First-principles data

Formula	Symmetry	Case	Theory	Result
B2 CuZr	-	-	PET-OMat-S (machine-learned potential)	energy relative to the Cm structure 25.26 meV/atom
Ga4SeS3	P3m1	+1% biaxial strain in the (0001) plane	HSE06@PBE	computed band gap 1.98 eV